Simulation summary

With r2SCAN+U, we obtain for K2FeAlO4 in I-4 a ΔHf of -2.31 eV/atom.
Calculations on Hf3ZrO in Cm, No. 8 with r²SCAN yield a magnetization M of 0.00 μB/atom.
With r2SCAN+rVV10, we obtain for Cu2SiSe3 in Imm2, No. 44 a ΔHf of -0.34 eV/atom.
Calculations on Lu2CrSbO7 in C2/c (temperature: 300) with Boltzmann equation in PET-OMat, on a structure that the potential relaxed and DFT didn't (remark: without scattering by spins) yield a lattice thermal conductivity along the b axis at room temperature from the Boltzmann transport equation with a machine-learning potential of 2.28 W/m-K and a phonon thermal conductivity along the c axis at room temperature from the BTE with an ML potential of 2.61 W/m-K.
Calculations on Ba3C6NF2 in R3m, No. 160 with r2SCAN, from the optical spectrum yield a Drude plasma frequency of 3.00 eV.
Calculations on the CsAu4(001) surface in Fmmm, No. 69 with r2SCAN+rVV10 yield an E_surf of 0.34 J/m2.
With r²SCAN, we obtain for the Y4Tc6RuRh(0001) surface in P-3m1, No. 164 an E_surf of 1.89 J/m2.
With Boltzmann equation in PET-MAD, on a structure that the potential relaxed and DFT didn't, we obtain for BeGa2O4 in Pnma, No. 62 (temperature: 300) a relative coherence contribution to the lattice thermal conductivity at room temperature (BTE, machine-learned potential) of 5.00 %, a fractional four-phonon scattering rate Γ4/Γ_tot of heat-carrying phonons at room temperature from the Boltzmann transport equation (BTE) using an ML interatomic potential of 4.0 %, a phonon MFP at 50% of cumulative κL at room temperature from the Boltzmann transport equation with an MLIP of 43.2 nm, a lattice contribution to the a-axis thermal conductivity at room temperature (MLFF + BTE) of 6.98 W/m-K, a lattice thermal conductivity along the b axis at room temperature from the Boltzmann transport equation with a machine-learning potential of 10.81 W/m-K and a phonon thermal conductivity along the c axis at room temperature from the BTE with an ML potential of 13.93 W/m-K.
With r2SCAN+rVV10, we obtain for Zr2Cl3 in P-3m1, No. 164 a K0 of 42 GPa.
With HSE06+TS (on r2SCAN+rVV10's structures), we obtain for Pb2TeI2 in R-3m, No. 166 (scheme: MBD-FI, parts: layers) an E_exf (HSE06+TS) of 11.3 meV Å⁻².
With r²SCAN, we obtain for MgRh3Zn2 in P-3m1, No. 164 a ρ_calc of 9.36 g/cm³, a cohesive energy per atom of 3.95 eV/atom and an electronic DOS g(EF) of 0.482 per eV per atom.
With r²SCAN, we obtain for V3ON in R-3 an atomic volume of 9.9 Å³/atom.